Computed values

crystal & space group & case & theory & remark & result \\
\hline
MoPt2Si3 & Pmc21 & r2SCAN structure, axes a < c < b & r²SCAN + spin-orbit coupling & - & Fermi velocity averaged over the Fermi surface 6.33 ×10⁵ m/s \\
the gas-phase dissociation C2F5⁺ → CF3CF⁺ + F & - & parent molecule: pentafluoroethyl radical & ωB97M-V//ωB97X-D3(BJ) & not checked against measurements & energy change on dissociation at 0 K 5.95 eV \\
SiGe (F-43m) with In on 6.25% of the Ge sites (1.5×10²¹ cm⁻³) & - & ordered alloy, periodic array of neutral dopants, at the undoped r2SCAN lattice, no spin-orbit coupling & LAK on r²SCAN geometries & the same calculation in HSE06 missed its lab check & computed dopant-induced band-gap change ΔE$_{g}$ between host-derived band edges -0.161 eV \\
amorphous TiO$_{2}$ with 4.1×10¹⁴ OH/cm² & - & tetrakis(dimethylamido)hafnium adsorbed on a full inhibitor layer of butylphosphonic acid (bound by BuPO3H2 + OH* → PC4H10O3* + H2O; 3.4 per nm²), less one molecule per cell,, 1.46 nm² cell, gas at 10 Pa & transition-state theory on optB88-vdW//r²SCAN+rVV10 & not checked against measurements; a better pose may have been missed; one patch of a glass that a learned potential made; the adsorbed precursor has a lower state, perhaps behind a barrier; the reference layer relaxed to a lower form; with estimated vibrations & log10 θ$_{mol}$,eq (fractional, non-reactive) at 250 °C -9.8 \\
Ru(0001), with a quarter layer of O in hcp hollows (2×2) & - & surface Ru atom (bonded to O and 9 Ru, and to Br of the adsorbate; 1.1 Å below the adsorbate-free surface's top heavy atom; one of 3 alike) beside reacted SiBr4 (split into Br2Si (on O and Ru) and 2 × Br (on Ru)), coverage 0.99 per nm² & RPBE ΔSCF on r²SCAN+rVV10 geometries & its lab check passed, but had no case like this; other products may be lower & Fermi-referenced Ru 3d5/2 XPS binding energy calibrated to a single measured peak 280.08 eV; E$_{B}$(Ru 3d5/2) − E$_{B}$(substrate Ru 3d5/2) 0.09 eV \\
wurtzite GaN with Lu on 8.33% of the cation sites & - & (0001) film at 0% biaxial strain, one quasi-random Ga44Lu4N48 cell, single domain & r2SCAN & not checked against measurements & piezoelectric tensor element e33 0.97 C/m2; piezoelectric tensor element e31 -0.45 C/m2; piezoelectric tensor element e15 -0.27 C/m2; thin-film piezoelectric stress constant e31,f (clamped) -0.75 C/m2 \\
bare CoSi2(111), ending in a Si-Co-Si trilayer & - & N atom (in C8H24N4Ta; bonded to 2 C and Ta; one of 3 alike) of reacted Ta(NMe2)5 (split into C8H24N4Ta (on Co and Si) and C2H6N (on Si)), coverage 0.91 per nm² & r²SCAN+rVV10 & other products may be lower & internuclear distance of the nitrogen-carbon bond 1.45 Å; internuclear distance of the nitrogen-tantalum bond 2.01 Å; height h above the top non-H atom of the adsorbate-free slab 3.1 Å \\
RuSi & Pm-3m & F trapped at a vacancy of Si, F next to 8 Ru and 6 Si & r2SCAN & not checked against measurements & vacancy trapping energy of interstitial fluorine neglecting zero-point energy (positive when trapping is favorable) 2.73 eV; ZPE-corrected binding energy of interstitial fluorine to the vacancy (positive for attraction) 2.78 eV \\
a-In-Zn-O (cation ratio In:Zn = 2:1) & - & O atom (bonded to 2 In and 1 Zn at 1.95 to 2.16 Å), defect-free, quenched sample 1 & HSE06 on r²SCAN geometries & such values missed their lab check; a learned potential made the glass & electric quadrupole coupling constant C_Q of the O-17 nucleus 5.17 MHz \\
a free-standing (100) film of 5 cation layers cut from α-PbO2-type (Pbcn) GeO2 & - & indexed on a 4.3 × 5.3 × 4.8 Å cell, bare & one-shot HSE06 on r²SCAN+rVV10 orbitals and geometries & not checked against measurements & surface formation energy (mean of both faces) 1.64 J/m²; total energy minus that of the bulk rutile (P42/mnm) phase 636.1 meV per cation; E$_{rel}$ of the parent bulk (ref. bulk rutile, P42/mnm) 115 meV per cation \\
a-In-Zn-O (cation ratio In:Zn = 1:1) & - & O atom (of those within 4 Å) whose 1s level changes most at interstitial H (charge -1) & LAK ΔSCF on r²SCAN geometries & not checked against measurements; a learned potential made the glass; without the cell's charged background, about 0.2 eV higher per unit of positive charge; some sites may ionize in a larger cell; some sites include a lasting rearrangement of the glass; most sites probably have a lower form & average O 1s chemical shift from the mean oxygen binding energy in the defect-free film (16 sites) -0.41 eV; O 1s core-level binding energy shift relative to the O average in the defect-free film (minimum over 16 sites) -1.13 eV; O 1s core-level binding energy shift relative to the O average in the defect-free film (maximum over 16 sites) 0.16 eV; relative O 1s binding energy (O mean in the defect-free film set to zero), mean across the 3 sites with 2 In + 1 Zn coordination -0.39 eV; relative O 1s binding energy (O mean in the defect-free film set to zero), mean across the 4 sites with 2 In + 2 Zn coordination -0.38 eV; relative O 1s binding energy (O mean in the defect-free film set to zero), mean across the 3 sites with 3 In + 1 Zn coordination -0.52 eV \\
TiAl & P4/mmm, No. 123 & randomly placed Ti atoms on Al sites, 5.9 per 100 lattice sites, or 12% of the Al sites, atoms at rest, averaged over directions & PBEsol + Kubo-Greenwood & not checked against measurements & residual resistivity ρ$_{0}$ 87.2 μΩ-cm; ρ$_{res}$/c (c = defect concentration) 15 μΩ cm per % of sites \\